Simulation summary

At the harmonic transition-state theory on RPBE//rev-vdW-DF2 level, bond scission in SiH2I2* giving SiH2I* + I* on Si-terminated tetragonal WSi2(112) after adsorption of an additional 14.5 Si atoms nm⁻² (lateral cell area: 1.24 nm²) (remark: an adsorbed state may be short-lived; the barrier may be far too high, as the path may not begin at the reactant's lowest pose; the search may have missed a lower arrangement of the layer) shows a base-10 logarithm of the per-site reverse rate constant in s⁻¹ at 300 °C and unit coverages of 0.3.

According to harmonic transition-state theory on r2SCAN+rVV10//rev-vdW-DF2, the reaction Al(CH3)3* → Al(CH3)2* + CH3* on Al-terminated RuAl(100) precovered with 1.9 dmbd per nm² (1.61 nm² cell, dmbd: 2,3-dimethylbutadiene) (remark: the same calculation in rev-vdW-DF2 missed its lab check on clean surfaces' barriers; the program warned about an electronic state) has a base-10 logarithm of the per-site reverse rate constant in s⁻¹ at 300 °C and unit coverages of 0.6.

According to harmonic transition-state theory on RPBE//rev-vdW-DF2, the reaction CH3OH* → CH2OH* + H* on Mo(110) precovered with 4.5 N(CH3)2 per nm² (1.12 nm² cell) (remark: the layer rearranges into a higher form than its reference, and a lower one may exist) has a base-10 logarithm of the per-site reverse rate constant in s⁻¹ at 300 °C and unit coverages of 8.8 and a log10(reaction probability per collision from the gas) at 300 °C, site blocking by the layer ignored of -13.5.

At the harmonic transition-state theory on RPBE//rev-vdW-DF2 level, the reaction SiCl* → Cl* + Si* on Ni-terminated δ-Ni2Si(100) (axes b < a < c) precovered with 15.3 Si per nm² (lateral cell area: 1.05 nm²) (remark: the barrier may be too high, as the path starts above the reactants' lowest state) shows a base-10 logarithm of the per-site reverse rate constant in s⁻¹ at 300 °C and unit coverages of 4.3.